A surface Hf atom (bonded to 6 O, and to F of the adsorbate; 1.3 Å below the adsorbate-free surface's top heavy atom) beside reacted CF2 (split into CF (on Hf and O) and F (on Hf)) on clean monoclinic HfO2(-111) surface (θ = 0.76 nm⁻²) was studied in r2SCAN on r2SCAN+rVV10 geometries (remark: other products may be lower), where its ground-state q_Bader(Hf) equals 2.67 e and its Bader charge of Hf with the core hole (hole charge included) equals 2.83 e.